formula  symmetry  case  functional  result
Pb2Ti3O8  C2/m  -  DFT (PBEsol)  directional harmonic mean hole mass ⟨1/mh*⟩⁻¹ 0.619 mₑ
MoS3  Pnma  +2.4% biaxial strain in the (001) plane  r2SCAN+rVV10  directional harmonic mean hole mass ⟨1/mh*⟩⁻¹ 1.146 mₑ; E_strain 4.912 meV per atom; avg. in-plane stress (+ = tension) 1.441 GPa
KAlTe2  P42/m  -  DFT (PBEsol)  directional harmonic mean hole mass ⟨1/mh*⟩⁻¹ 0.844 mₑ
Li2MgCl4  Cmmm  with the lattice vectors of Li2MgBr4  rSCAN  directional harmonic mean hole mass ⟨1/mh*⟩⁻¹ 2.897 mₑ